| crystal | space group | case | experiment | functional | remark | result |
|---|---|---|---|---|---|---|
| rhombohedral Al$_5$N$_2$P$_2$As | R3m, #160 | [1-100] axis strained uniaxially by -2% | - | r²SCAN | without LO-TO splitting | maximum zone-center phonon frequency (no LO-TO splitting) 725 cm⁻¹ |
| NiAg2In | I4/mmm | - | - | HISS | without LO-TO splitting | maximum zone-center phonon frequency (no LO-TO splitting) 182 cm⁻¹ |
| orthorhombic Pb$_3$Ge$_2$Sn | Imm2, #44 | - | - | DFT-LDA | - | θ$_D$ from the mean sound velocity 170.4 K |
| CdIn2GeN4 | I-42m | - | - | HSE | - | calculated band gap 1.23 eV |
| tetragonal Ti$_6$Nb$_4$CoPd | I4/mmm, #139 | under biaxial strain of +1.5% in the (110) plane, other dimensions fixed | - | MACE-MPA-0 (machine-learned potential) | - | lowest ω$_{opt}$(Γ) (< 0 if imaginary) 68.25 cm⁻¹ |
| orthorhombic Mo$_2$NiRh | Pmm2, #25 | - | - | PET-OMat-S (machine-learned potential) | - | lowest ω$_{opt}$(Γ) (< 0 if imaginary) 109.5 cm⁻¹ |
| monoclinic Nb$_2$Ta | C2/m, #12 | [100] axis strained uniaxially by +0.5% | - | MS1 | - | density of electronic states g(E) within roughly 0.2 eV on either side of the Fermi level 1.413 states/eV per atom; average v$_F$ 4.768 10⁵ m/s; elastic strain energy 0.168 meV per atom; uniaxial stress (tension positive) 0.599 GPa |
| orthorhombic BrCl | Cmcm, #63 | (100) in-plane biaxial strain of +0.5% | - | TASK | - | calculated band gap 2.51 eV |
| NiAs-type SnCu | P63/mmc | +3% shear strain between [0001] and [11-20] | - | r²SCAN | - | average nearest-neighbor distance ⟨d$_{NN}$⟩ 2.588 angstrom; minimum distance from Sn to its nearest neighbors 2.670 angstrom; largest Sn–ligand distance in the first coordination shell 2.728 angstrom |
| Ti3S2Se4 | P3m1 | - | - | DFT-LDA | - | formation enthalpy -1.31 eV atom⁻¹ |
| hexagonal Ca$_2$Cu$_2$AsSb | P-6m2, #187 | - | - | MS-PBEl | - | formation enthalpy -0.73 eV atom⁻¹ |
| A15 Ta$_3$Pt | - | - | band gap = 0 eV (A15, a metal, no gap) | HISS+SOC | - | calculated band gap 0.00 eV |
| MgO | - | - | longitudinal speed of sound = 9.709 km/s (rock salt, 293 K, Hill average of single-crystal constants, resonance), transverse speed of sound = 6.049 km/s (rock salt, 300 K, Hill average from single-crystal constants, ultrasonic pulse), Debye temperature = 946 K (periclase, single crystal) | r²SCAN | - | longitudinal wave velocity of the polycrystalline aggregate 9.912 km/s; transverse acoustic velocity v$_T$ in polycrystalline form 6.187 km/s; θ$_D$ from the mean sound velocity 967.5 K |
| hexagonal LaPd$_2$Al$_3$ | P6/mmm, #191 | - | - | PET-OMAD-S (machine-learned potential) | - | elastic tensor component C$_{44}$ 51.05 GPa; Poisson's ratio ν$_H$ in the Hill approximation 0.283; longitudinal wave velocity of the polycrystalline aggregate 5.072 km/s; transverse acoustic velocity v$_T$ in polycrystalline form 2.791 km/s; θ$_D$ from the mean sound velocity 351.9 K |
| LiAl2NbO6 | R3 | - | - | GGA-PBEsol | doubtful | m$_e$* 2.41 m0 |
| rhombohedral BaLa$_2$SnO$_6$ | R3, #146 | - | - | GGA-PBEsol | - | atomic volume 16.6 Å³/atom |
| cubic Ba$_2$HfPdO$_6$ | Fm-3m, #225 | - | - | GGA-PBEsol | - | shear modulus (VRH average) 101.9 GPa; VRH Young's modulus 255.1 GPa; elastic tensor component C$_{11}$ 345.0 GPa; elastic tensor component C$_{12}$ 84.50 GPa; elastic tensor component C$_{44}$ 86.40 GPa |
| trigonal Hf$_5$S$_3$Se$_5$Te$_2$ | P3m1, #156 | (0001) in-plane biaxial strain of +1.5% | - | rVV10 | without LO-TO splitting | maximum zone-center phonon frequency (no LO-TO splitting) 287 cm⁻¹ |
| hexagonal CoWN$_2$ | P6$_3$mc, #186 | - | - | PBEsol+SOC | not the ground state | density of electronic states g(E) within roughly 0.2 eV on either side of the Fermi level 0.846 states/eV per atom; highest spin moment of any atom 2.116 μ_B; highest atom-resolved orbital moment m$_L$ in absolute value 0.159 μ_B |
| rhombohedral YNiMnZn | R3m, #160 | - | - | HSE | - | calculated band gap 0.00 eV |
| tetragonal Ca$_2$SrHf$_2$O$_7$ | I4/mmm, #139 | - | - | r2SCAN+D3(BJ) | - | atomic volume 13.9 Å³/atom |
| 4H-SiC | P6$_3$mc, #186 | (10-10) in-plane biaxial strain of +3% | unstrained SiC (4H, P63mc): band gap = 3.2 eV (indirect) | r2SCAN+D3(BJ) | - | calculated band gap 2.21 eV |
| Ca4LaYN4 | P2/m | - | - | HSE12s | - | density of electronic states g(E) within roughly 0.4 eV on either side of the Fermi level 0.139 states/eV per atom; excess enthalpy over a mechanical mixture of R-3m Ca$_2$LaN$_2$ and R-3m Ca$_2$YN$_2$ 16.91 meV per atom |
| orthorhombic Hg$_4$Br$_5$ClI$_2$ | Fmm2, #42 | - | - | PET-OMAD-S+D3(BJ) (machine-learned potential) | doubtful: the cell and its end members may not have kept one structure | excess enthalpy over a mechanical mixture of Pmm2 Hg$_2$Br$_3$I and Pmm2 Hg$_2$Cl$_3$I 1.337 meV per atom |
| tetragonal TaRh$_2$Al$_3$ | P4/mmm, #123 | - | - | GGA-PBEsol | - | atomic volume 14.2 Å³/atom |
| K2WO4 | I-42m | - | - | r²SCAN | - | static dielectric constant ε$_0$ 3.9 |
| rhombohedral BaSrAgZn | R3m, #160 | - | - | HSE | doubtful | average v$_F$ 4.826 10⁵ m/s |
| B19 VPt | Pmma | +1.6% uniaxial strain along [010], other dimensions held | - | MEAM (force field) | without LO-TO splitting | maximum zone-center phonon frequency (no LO-TO splitting) 393 cm⁻¹ |
| hexagonal Ba$_2$Ru | P6$_3$mc, #186 | - | - | GGA-PBEsol | - | atomic volume 34.7 Å³/atom |
| tetragonal Ta$_4$WCr | P4/mmm, #123 | - | - | HSE12 | - | density of electronic states g(E) within roughly 0.4 eV on either side of the Fermi level 0.750 states/eV per atom |
| tetragonal Ti$_2$IrRhSb$_2$ | P-4m2, #115 | - | - | PET-OMAD-S (machine-learned potential) | - | transverse acoustic velocity v$_T$ in polycrystalline form 2.242 km/s; θ$_D$ from the mean sound velocity 281.9 K |
| rhombohedral In$_4$PAs$_2$Sb | R3m, #160 | - | - | DFT-LDA | - | formation enthalpy -0.15 eV atom⁻¹ |